Calculated properties

Formula	Space group	Functional	Remark	top zone-centre optical mode [cm^-1]
NbIn₂	P4/mmm	hybrid DFT (HSE06)	without LO-TO splitting	197
Ti₂Ag₃	C2/m	DFT-PBEsol	without LO-TO splitting	224
K2TeI4	I4/mmm	PET-MAD-S 1.6 (machine-learned potential)	without LO-TO splitting	138
NiAl₅	C2/m	hybrid DFT (HSE06)	without LO-TO splitting	377